At the PBEsol on HSE06 geometries level, a defect pair of a H interstitial and a Cl substitutional on O in monoclinic ZrO$_2$ (P2$_1$/c) (charge +1, spin 1/2, on the O site with 3 Zr at a mean 2.09 Å, about C1 symmetry, nucleus: Cl with 3 Zr at 2.44 to 2.64 Å and 4 O at 2.65 to 2.81 Å, part of the defect, 2.44 Å from the atom with the most spin) (remark: this charge is never the stable one; the isotropic part lacks core polarization; in a test radical the isotropic part was over 25% off the all-electron value) shows an isotropic ³⁵Cl hyperfine coupling a of -1.70 MHz and an axial ³⁵Cl hyperfine coupling b (A∥ = a + 2b) of 0.87 MHz.